According to r²SCAN+rVV10, a (010)-oriented surface of orthorhombic BeCdTe2 (Pmc2_1) (Te-terminated, with Be beneath, from the bulk band edges) has an ionization potential of 5.39 eV.